First-principles data

HSE06 on r²SCAN geometries run on amorphous InGaZnO₄ cooled from the melt at 270 K/ps, O atom (bonded to 3 In and 1 Zn; 3.04 Å from the defect) at an O vacancy holding one H (charge +1; as H on metal; the missing O was bonded to 2 In, 1 Ga and 1 Zn; nearest metals Ga at 1.8 Å, In at 2.2 Å, In at 2.3 Å, Zn at 2.4 Å and In at 3.6 Å) (remark: such values missed their lab check; a learned potential made the glass) finished: quadrupole coupling C_Q of ¹⁷O = 3.73 MHz